DFT results

r²SCAN gives ZnNb2Ta (P4/mmm, No. 123) a spectral width of the indefinite-permittivity range of 0.00 eV and an average interband dielectric loss factor ε″ over the 800–2500 nm band of 47.
r²SCAN predicts that Ca3Pt3Tl2Pb (Amm2) has a spectral width of the indefinite-permittivity range of 0.00 eV and an average interband dielectric loss factor ε″ over the 800–2500 nm band of 36.
r²SCAN gives IrCaGe2 (Cmcm, No. 63) a spectral width of the indefinite-permittivity range of 0.00 eV and an average interband dielectric loss factor ε″ over the 800–2500 nm band of 27.
r²SCAN gives GaAu3Ca2 (Fmmm, No. 69) a spectral width of the indefinite-permittivity range of 0.81 eV and an average interband dielectric loss factor ε″ over the 800–2500 nm band of 24.
r²SCAN gives La2ScAg3 (P4/mmm) a spectral width of the indefinite-permittivity range of 0.00 eV and an average interband dielectric loss factor ε″ over the 800–2500 nm band of 31.
r²SCAN predicts that Co2Fe5 (I4/mmm, No. 139) has a spectral width of the indefinite-permittivity range of 0.00 eV and an average interband dielectric loss factor ε″ over the 800–2500 nm band of 29.
r²SCAN predicts that Mg7Ca6 (R-3m, No. 166) has a spectral width of the indefinite-permittivity range of 0.00 eV and an average interband dielectric loss factor ε″ over the 800–2500 nm band of 28.
r²SCAN predicts that In5PtPdCa (Imm2, No. 44) has a spectral width of the indefinite-permittivity range of 0.00 eV and an average interband dielectric loss factor ε″ over the 800–2500 nm band of 41.
r²SCAN gives Ga16Pd3Y4 (P4/mmm, No. 123) a spectral width of the indefinite-permittivity range of 0.00 eV and an average interband dielectric loss factor ε″ over the 800–2500 nm band of 42.
r²SCAN predicts that ordered Sr1.5Ca0.5Au3Sn2 (R-3m, No. 166) has a spectral width of the indefinite-permittivity range of 0.00 eV and an average interband dielectric loss factor ε″ over the 800–2500 nm band of 38.
r²SCAN gives La2SrGe6 (P6/mmm, No. 191) a spectral width of the indefinite-permittivity range of 0.00 eV and an average interband dielectric loss factor ε″ over the 800–2500 nm band of 35.
r²SCAN gives Ir3ZrY2 (P63/mmc, No. 194) a spectral width of the indefinite-permittivity range of 0.00 eV and an average interband dielectric loss factor ε″ over the 800–2500 nm band of 38.
r²SCAN predicts that SnGaAg2Sr (I4mm, No. 107) has a spectral width of the indefinite-permittivity range of 0.00 eV and an average interband dielectric loss factor ε″ over the 800–2500 nm band of 18.
r²SCAN predicts that SnZnCa2 (Amm2, No. 38) has a spectral width of the indefinite-permittivity range of 0.00 eV and an average interband dielectric loss factor ε″ over the 800–2500 nm band of 18.
r²SCAN gives Rh5TaMg4 (P4/mmm, No. 123) a spectral width of the indefinite-permittivity range of 0.00 eV and an average interband dielectric loss factor ε″ over the 800–2500 nm band of 40.
r²SCAN predicts that ZnAg2Ba (R3m, No. 160) has a spectral width of the indefinite-permittivity range of 0.00 eV and an average interband dielectric loss factor ε″ over the 800–2500 nm band of 32.
r²SCAN gives CuPd4Sr2P3 (P-4m2, No. 115) a spectral width of the indefinite-permittivity range of 0.00 eV and an average interband dielectric loss factor ε″ over the 800–2500 nm band of 20.
r²SCAN predicts that ordered NbW1.5Mo0.5 (Imma, No. 74) has a spectral width of the indefinite-permittivity range of 0.00 eV and an average interband dielectric loss factor ε″ over the 800–2500 nm band of 31.
r²SCAN gives La2Rh3In (R-3m) a spectral width of the indefinite-permittivity range of 0.00 eV and an average interband dielectric loss factor ε″ over the 800–2500 nm band of 35.
r²SCAN+rVV10 predicts that ZrYLa2As4 (P2/m, No. 10) has a spectral width of the indefinite-permittivity range of 0.00 eV and an average interband dielectric loss factor ε″ over the 800–2500 nm band of 3.3.
r²SCAN predicts that YAg5Al7 (Imm2) has a spectral width of the indefinite-permittivity range of 0.00 eV and an average interband dielectric loss factor ε″ over the 800–2500 nm band of 39.
r²SCAN predicts that ScCu8In3 (R3m) has a spectral width of the indefinite-permittivity range of 0.00 eV and an average interband dielectric loss factor ε″ over the 800–2500 nm band of 63.
r²SCAN gives Sn4Ir2Ca3 (C2/m, No. 12) a spectral width of the indefinite-permittivity range of 0.00 eV and an average interband dielectric loss factor ε″ over the 800–2500 nm band of 30.
r²SCAN predicts that SnGa3Zn3 (P63/mmc, No. 194) has a spectral width of the indefinite-permittivity range of 0.00 eV and an average interband dielectric loss factor ε″ over the 800–2500 nm band of 96.
r²SCAN gives Ga7Zn2Y3 (Cmmm, No. 65) a spectral width of the indefinite-permittivity range of 0.00 eV and an average interband dielectric loss factor ε″ over the 800–2500 nm band of 37.
r²SCAN gives AlSrSi (P-6m2, No. 187) a spectral width of the indefinite-permittivity range of 0.12 eV and an average interband dielectric loss factor ε″ over the 800–2500 nm band of 7.7.
r²SCAN gives LaGeF (Cmcm) a spectral width of the indefinite-permittivity range of 0.23 eV and an average interband dielectric loss factor ε″ over the 800–2500 nm band of 6.1.
r²SCAN gives Y3Pd4In4 (Immm) a spectral width of the indefinite-permittivity range of 0.00 eV and an average interband dielectric loss factor ε″ over the 800–2500 nm band of 39.
r²SCAN predicts that PdNb4Ta4 (I4/mmm, No. 139) has a spectral width of the indefinite-permittivity range of 0.00 eV and an average interband dielectric loss factor ε″ over the 800–2500 nm band of 60.
r²SCAN predicts that Al4GaAu3Ba2 (P-4m2, No. 115) has a spectral width of the indefinite-permittivity range of 0.00 eV and an average interband dielectric loss factor ε″ over the 800–2500 nm band of 33.
r²SCAN predicts that PdNiSrSb2 (P4/nmm, No. 129) has a spectral width of the indefinite-permittivity range of 0.00 eV and an average interband dielectric loss factor ε″ over the 800–2500 nm band of 29.
r²SCAN predicts that AlIn2Ag4Sr (R-3m, No. 166) has a spectral width of the indefinite-permittivity range of 0.31 eV and an average interband dielectric loss factor ε″ over the 800–2500 nm band of 33.